Calculated properties

HfMoGa (space group I4mm) by HSE06 -> volume 17.2 Å³ per atom